{"compound": "MoCrSi2", "space_group": "P21", "method": "PBEsol", "DOS near E_F (about ±0.2 eV) [states/eV per atom]": 0.889}
{"compound": "AlB2-type ScB2", "space_group": "#191", "system": "(11-20) slab, 10.9 Å thick layer", "method": "LDA", "DOS near E_F (about ±0.2 eV) [states/eV per atom]": 0.385}
{"compound": "C54 TiSi2", "method": "BLYP", "DOS near E_F (about ±0.2 eV) [states/eV per atom]": 0.380}
{"compound": "TiTaSi4", "space_group": "#38", "system": "(010) slab, 7.1 Å thick layer", "method": "r2SCAN+SOC", "DOS near E_F (about ±0.2 eV) [states/eV per atom]": 0.392}